{"formula": "TlRuCrO6", "sg": "P-31m, #162", "xc": "TM", "remark": "doubtful: it includes the strain energy of another functional's geometry", "total-energy difference E − E(ordered P312) [meV atom⁻¹]": 6.692}
{"formula": "Mg8TiSi3Se16", "sg": "Pm, #6", "xc": "B3PW91", "theoretical band gap [eV]": 2.97}